At the r2SCAN+rVV10 with HSE06 band edges + a hydrogenic model with r2SCAN's band mass level, interstitial Al in zinc-blende GaSb (F-43m) (remark: an unsure finite-size correction; a lower state may be missing; spin-orbit coupling matters here, and is left out) shows a (0/+) charge transition level above the VBM of 0.88 eV and a (0/+) charge transition level below the CBM of 0.00 eV.
At the r²SCAN level, N on the O site in sinoite (Si₂N₂O) (charge state -1, Cs symmetry) shows a ⟨d(N–Si)⟩ over 2 Si neighbors of the defect N of 1.618 Å and a net integrated spin magnetization of 0 μ_B.
According to PBEsol ΔSCF on r2SCAN+rVV10 geometries, a surface Hf atom (bonded to 6 O, and to O of the adsorbate; 1.8 Å below the adsorbate-free surface's top heavy atom) beside intact adsorbed MoO2Cl2 on HfO₂(1̄11) (monoclinic, hydroxylated, 2.3 terminal OH nm⁻² + 2.3 bridging OH nm⁻²) (surface coverage 0.76 nm⁻²) (remark: its lab check passed, but had no case like this; less sure for a transition metal in a compound) has an EB(Hf 4f7/2) − EB(substrate Hf 4f7/2) of 0.07 eV.
At the GGA-PBEsol level, wurtzite GaN with 50% Sc on the cation sublattice (zero pressure, one Ga₂₄Sc₂₄N₄₈ SQS, single-domain state) (remark: the same calculation in r2SCAN+rVV10 missed its lab check) shows a piezoelectric coefficient d33 of 51.9 pm/V, a piezoelectric coefficient d31 of -17.9 pm/V, a piezoelectric coefficient d15 of -2.5 pm/V and a thin-film piezoelectric coefficient d33,f along c, substrate-clamped of 19.64 pm/V.